DFT results

reaction cyclo[C(CH2CH3)(O)CHCHCHCHCH]* → PhEt* + O* on Ru(0001), PhEt: ethylbenzene
functional: r²SCAN+rVV10//rev-vdW-DF2
remark: the same calculation in rev-vdW-DF2 missed its lab check
activation barrier from the adsorbed reactant: 0.36 eV

ligand-dissociation step Rh(cyclo[C(CH2)CHCHCHCH])* ⟶ Rh* + cyclo[C(CH2)CHCHCHCH]* at the Rh(211) surface
functional: r²SCAN+rVV10//rev-vdW-DF2
remark: the same calculation in rev-vdW-DF2 missed its lab check; the slab's lower magnetic state isn't used
activation barrier from the adsorbed reactant: 0.49 eV

dissociation step COOH(a) → CO(a) + OH(a) on the Si-terminated (10-11) slab of hexagonal MoSi2
functional: RPBE//rev-vdW-DF2
remark: the surface itself rearranges
activation barrier from the adsorbed reactant: 0.98 eV

Ti(C2H5)(CH3)Cl2* → Ti(CH3)Cl2* + C2H5* on Al-terminated γ-TiAl(110)
functional: r²SCAN+rVV10//rev-vdW-DF2
remark: the same calculation in rev-vdW-DF2 missed its lab check; the energy of spin polarization is rev-vdW-DF2's; the slab's lower magnetic state isn't used
activation barrier from the adsorbed reactant: 0.75 eV